According to r²SCAN, TaMoW2 (P4/mmm) has a volume of 16.3 Å³/atom.
At the LDA level, MgSiS3 (R-3) shows a hole mass (harmonic mean over directions) of 0.652 m_e.